{"compound": "β-Ga2O3", "system": "point defect N_i, charge 0, spin 1/2, about C1 symmetry, nucleus: O with 3 Ga at 1.83 to 1.97 Å, 3.63 Å from the atom with the most spin", "method": "HSE", "l = 1 component of the spin population in the atom's PAW sphere [electrons]": 0.009}